[r2SCAN] cubic K2SiH6 (Fm-3m): net moment = 0.00 μB/atom
[r2SCAN] NbSnSb (Fmmm): net moment = 0.00 μB/atom